First-principles data

With MACE-MPA-0 (machine-learned potential), we obtain for a neutral missing Sn atom (site 2 of 2) in orthorhombic ordered Sn0.75Si0.25O2 (No. 65) (24-atom supercell, referenced to the pure elements) a formation energy of 10.8 eV. Calculations on a neutral missing Se atom (site 1 of 4) in trigonal MoSeTe (No. 156) (36-atom supercell, referenced to the pure elements) with SevenNet-0 (machine-learned potential) (remark: doubtful: it includes the strain energy of another functional's geometry) yield a formation energy of 2.7 eV. With WC, we obtain for a neutral missing Ge atom (site 8 of 8) in monoclinic ordered Sn0.125Si0.375Ge0.5 (No. 8) (48-atom supercell, referenced to the pure elements) (remark: doubtful: it includes the strain energy of another functional's geometry) a formation energy of 0.5 eV. Calculations on a neutral Re vacancy in WReO6 (P4/mmm) (32-atom cell, from the pure elements) with DFT (PBEsol) (remark: doubtful: it includes the strain energy of another functional's geometry) yield a formation energy of 12.8 eV. With DFT (PBEsol), we obtain for neutral antisite Cd on the Mg sublattice in tetragonal Mg2CdZnO4 (No. 123) (32-atom supercell, referenced to the pure elements) a formation energy of 3.3 eV. Calculations on a neutral missing Mo atom (next to 4 Mo and 4 W) in tetragonal ordered W0.25Mo0.75 (No. 123) (32-atom simulation cell, W-rich chemical potentials) with PET-OMat-S (machine-learned potential) yield a formation energy of 3.1 eV. Calculations on neutral antisite Ga on the In sublattice (site 1 of 4) in triclinic In4YGaAl6N12 (No. 1) (24-atom supercell, referenced to the pure elements) with DFT (PBEsol) yield a formation energy of -1.0 eV. Calculations on a neutral missing Cd atom in rhombohedral ScCdInO4 (No. 160) (28-atom supercell, referenced to the pure elements) with DFT (PBEsol) yield a formation energy of 5.3 eV. With DFT-LDA, we obtain for a neutral missing Cd atom in CdTe (32-atom simulation cell, Cd-rich chemical potentials) (remark: doubtful) a formation energy of 2.1 eV. With WC, we obtain for a neutral Sb vacancy (next to 1 Al and 3 Ga) in GaAl3AsSb3 (R3m) (32-atom cell, from the pure elements) (remark: doubtful: it includes the strain energy of another functional's geometry) a formation energy of 2.7 eV. Calculations on a neutral missing Zr atom in orthorhombic HfTiZr2O8 (No. 21) (36-atom supercell, referenced to the pure elements) with DFT (PBEsol) yield a formation energy of 17.1 eV. With DFT (PBE), we obtain for a neutral O interstitial defect in rhombohedral ordered Zr0.5Ti0.5N (No. 166) (28-atom supercell, referenced to the pure elements) a formation energy of 0.6 eV. Calculations on a neutral missing Ge atom in B20 CoGe (32-atom simulation cell, Ge-rich chemical potentials) with DFT (PBE) (remark: doubtful: it includes the strain energy of another functional's geometry) yield a formation energy of 1.4 eV. Calculations on a neutral Ca vacancy in CaCuP (P63/mmc) (24-atom cell, from the pure elements) with r²SCAN+rVV10 yield a formation energy of 3.8 eV. Calculations on neutral antisite Ga on the Al sublattice (next to 12 Al) in orthorhombic ordered Ga0.125Al0.875 (No. 65) (32-atom simulation cell, Ga-rich chemical potentials) with PET-OMat-S (machine-learned potential) yield a formation energy of 0.1 eV. With DFT (PBE), we obtain for a neutral Cd interstitial in rhombohedral Cd3HgZn4Se8 (No. 160) (32-atom supercell, referenced to the pure elements) a formation energy of 1.4 eV.